DFT results

monoclinic hafnium oxide in P2$_1$/c, #14, bromine dopant on an oxygen site (BrO), charge 0, spin 1/2, on the O site with 3 Hf at a mean 2.08 Å, about C1 symmetry, nucleus: Hf with 7 O at 2.04 to 2.28 Å, 3.05 Å from the atom with the most spin / DD-PBE0 on HSE06 geometries / atomic spin population (Voronoi partitioning) 0.175 electrons